DFT results

Formula; Symmetry; System; Functional; Remark; Result
(110)-oriented tetragonal Ga8Sn surface; I4/mmm; 18.4 Å film; PBEsol; -; work function 4.20 eV
HgZn2S2Se; P3m1; neutral Se vacancy (next to 1 Hg and 3 Zn), 36-atom cell, from the pure elements; r2SCAN; -; defect formation enthalpy ΔH_f 2.25 eV
trigonal MgZn2SeTe2; P3m1; neutral Zn_Te center (next to 3 Mg and 1 Zn), 24-atom cell, from the pure elements; PET-OMat-S (machine-learned potential); -; defect formation enthalpy ΔH_f 3.38 eV
tetragonal AgIn5Se8; P-42m; -; PET-OMAD-S+D3(BJ) (machine-learned potential); -; formation energy per atom -0.40 eV per atom
(001)-oriented orthorhombic ScTiNi surface; Pnma; 11.0 Å film; vdW-DF2; doubtful: it includes the strain energy of another functional's geometry; γ_surf 1.52 J m-2
LiNbO3-type magnesium metatitanate; R3c; -; PBEsol; -; "modulus of rigidity (Hill average) 84.05 GPa; VRH-averaged elastic modulus E 216.6 GPa; elastic constant C11 318.5 GPa; elastic constant C12 128.3 GPa"
MnFe2Al3; -; (101) slab, about 8 Å thick ({310} on the underlying cubic axes), with In for the outermost Al; AM05; -; magnetic moment 0.84 Bohr magnetons per atom
(100)-oriented tetragonal BeCd3Te4 surface; I-42m; 6.3 Å film; r2SCAN; -; conduction band minimum below the vacuum level 4.52 eV